DFT results

At the PBE level, a (010)-oriented monoclinic NaLaAg$_2$Zn$_2$ surface [Cm, #8] (film 9.3 angstroms in thickness) shows a DOS near E$_F$ (about ±0.2 eV) of 0.650 states/eV per atom.
According to PBE, a (110)-oriented tetragonal HfZrZn$_2$ surface [P4mm, #99] (film 6.5 angstroms in thickness) has a DOS near E$_F$ (about ±0.2 eV) of 1.143 states/eV per atom.
According to PBEsol, the (001) surface of rock-salt SnSb [Fm-3m] (15.5 Å film) (remark: doubtful) has a DOS near E$_F$ (about ±0.2 eV) of 0.554 states/eV per atom.
According to PBEsol, fcc Ti has a DOS near E$_F$ (about ±0.2 eV) of 1.641 states/eV per atom and an average Fermi velocity of 3.581 10⁵ m/s.